{"formula": "solid Cd(diglyme)(hfac)2", "case": "molecular crystal, space group P-1, 4 formula units per primitive cell", "xc": "rev-vdW-DF2", "remark": "this method missed its lab check on differences between like compounds", "zero-point energy contribution to the sublimation enthalpy [kJ/mol]": -4.3}